Calculated properties

Within HSE06, interstitial H near the interface of HfO2 on Si(001) (0.8 Å into the amorphous HfO2 from interface 2, the lower (001) face of Si against HfO2, bonded to 1 O at charge +1, bonded to 2 Hf at charge -1) (remark: one site in one model; one charge is only metastable; its rebonding leaves an atom further out short of a bond; this method missed its lab check; includes rebonding) is found to have an unrelaxed charge transition level (0 → +1, initial-state geometry) with respect to the valence band top of Si of -0.24 eV, a relaxation energy after the vertical transition from charge 0 to +1 of 2.35 eV and a ΔQ (+1/0) of 8.7 amu^½ Å.